First-principles data

Within PBEsol, the defect in Si with 2 extra P and 1 missing Si (structure 374736) is found to have an energy relative to the initial configuration of 0.13 eV. Within PBEsol, HfO2: monoclinic HfO2 with 1 O and 1 H added, in charge state +1, structure a82e6a is found to have an energy relative to the initial configuration of -0.38 eV. SiC: 4H-SiC with 2 C and 1 O added, and 1 Si removed, in charge state −1, structure c3d0d8 was studied in r2SCAN meta-GGA, where its energy relative to the initial configuration equals -0.46 eV.